At the DFT-PBEsol level, a N_{O} center (site 3 of 3) in Ruddlesden–Popper V2Sr3O7 (I4/mmm, No. 139) (7.14% N-doped) (remark: doubtful: the average over energy may be far from the value at the Fermi level itself, and can even change the other way) shows a density of states within about 0.4 eV of the Fermi level of 0.269 states/eV per atom.
At the DFT-PBE level, the (100) surface of TaW (Cmmm) (9.7 Å film) shows a mean distance to the nearest neighbour of 2.719 Å, a distance between the film's outermost nuclei of 7.983 Å and a shortest distance between two atoms of 2.656 Å.
At the DFT-PBE level, the (100) facet of tetragonal Fe2LaSi2 (I4/mmm, No. 139) (8.1 Å thick layer) (remark: doubtful) shows a density of states within about 0.2 eV of the Fermi level of 1.425 states/eV per atom.
At the PBE0@PBE level, the (100) facet of tetragonal ZnSrPF (P4/nmm, No. 129) (8.1 Å thick layer) shows a calculated band gap of 2.73 eV.
At the DFT-PBEsol level, rhombohedral Ge2Si5 (R3m, No. 160) shows a lattice constant a of 3.894 Å and a lattice constant c of 66.70 Å.
At the DFT (LDA) level, tetragonal K4SeS (P4/mmm, No. 123) shows a bulk modulus of 22 GPa.
At the DFT-PBE level, a (001) thin film of SrH2 (about 14 Å thick, with bromine in place of the outermost hydrogen) shows an electron affinity of 2.63 eV.
At the DFT-PBEsol level, the (001) facet of tetragonal Al2Co (I4/mmm, No. 139) (16.6 Å thick layer) shows a mean distance to the nearest neighbour of 2.474 Å, a distance between the film's outermost nuclei of 14.97 Å and a shortest distance between two atoms of 2.459 Å.
At the DFT-PBE level, the (101) facet of bct In (10.8 Å thick layer) (remark: doubtful) shows a density of states within about 0.2 eV of the Fermi level of 0.408 states/eV per atom.
According to DFT-r2SCAN, rhombohedral BiSbTe3 (R3m, No. 160) (remark: doubtful: it includes the strain energy of another functional's geometry) has a formation energy of -0.18 eV per atom.
According to DFT-PBEsol, a Hg_{Al} center in tetragonal Al2SbAs (P-4m2, No. 115) (5% Hg-doped) has a lattice constant a of 4.183 Å, a lattice constant c of 5.979 Å, a mean distance from the doped site to its 4 nearest neighbours of 2.691 Å and a change in volume per atom of 0.578 %.
According to DFT-PBEsol, the (001) facet of η-Sn4Au (Ccce, No. 68) (9.8 Å thick layer) has a work function of 4.39 eV.